## Fe4OF7 [Cmc21, No. 36]
r2SCAN+U shifted to the HSE06 gap results
refractive index in the long-wavelength limit: 1.69
optical dielectric constant: 2.86
n at 589 nm: 1.77
double refraction at long wavelengths: 0.182
589 nm birefringence: 0.248
E_onset (direct absorption, α = 1/μm): 2.22 eV